Simulation summary

a-InGaZnO₄ obtained at a quenching rate of 270 K ps⁻¹, O atom (bonded to 2 In, 1 Ga and 1 Zn; 2.77 Å from the defect) at an O vacancy (charge 0; the missing O was bonded to 2 In and 1 Zn; nearest metals Zn at 1.7 Å, In at 1.8 Å, In at 2.3 Å, Ga at 3.2 Å and Ga at 3.2 Å) by LAK on r²SCAN geometries (remark: such values missed their lab check; a learned potential made the glass) → C_Q (e²qQ/h) of ¹⁷O -2.78 MHz
amorphous In-Ga-Zn-O (In:Ga:Zn = 2:2:1), In atom (bonded to 6 O at 2.06 to 2.45 Å) (the higher in coupling of 2 such), defect-free, quenched sample 6 by r²SCAN with semicore states (remark: such values missed their lab check, which had only other elements; a learned potential made the glass) → QCC C_Q for In-115 364 MHz
anatase TiO₂(001) hydroxylated to 4.7 terminal OH groups/nm², surface O atom (bonded to 2 Ti, and to Ti of the adsorbate; 1.2 Å below the adsorbate-free surface's top heavy atom) beside the adsorbed product of the step O-H* + O-Ti(NMe2)3* → (O)2Ti(NMe2)2* + HNMe2 (earlier: Ti(NMe2)4 binds at O-H and loses NMe2 as HNMe2), coverage 0.78 per nm² by HSE06 ΔSCF on r²SCAN+rVV10 geometries (remark: its lab check passed, but had no case like this; the real surface's full reconstruction is left out; the product may have lower forms) → BE(O 1s) relative to E_vac of the surface prior to adsorption (single-line experimental calibration) 535.03 eV, XPS chemical shift of O 1s from the substrate component -0.73 eV
reaction Ir(cod)(Cp)* + O* → Ir(cyclo[CCHCHCHCH])(cod)* + OH* on Ir(211), cod: 1,5-cyclooctadiene by RPBE//rev-vdW-DF2 (remark: this method puts whole depositions too far uphill) → reaction energy for separately adsorbed reactants and products -2.34 eV